When a neutral vacant Te site (Va_Te) (site 2 of 2) in orthorhombic ordered Cd0.5Zn0.5Se0.5Te0.5 (space group I212121) (32 atoms per supercell) is calculated with hybrid DFT (HSE06), the calculated largest gap near E_F is 1.686 eV and the calculated HOMO-LUMO gap is 1.686 eV. When a P-on-Se substitution (P_Se) (site 3 of 3) in rhombohedral MgSe (space group R3m) (1 of 12 replaced) is calculated with hybrid DFT (HSE06), the calculated largest gap near E_F is 2.525 eV, the calculated HOMO-LUMO gap is 0.000 eV, the total magnetization of the cell is 1 μB and the maximum site-projected spin moment is 0.324 μB. In experiments on undoped MgSe (zinc blende, F-43m), the band gap is 4.05 eV (300 K).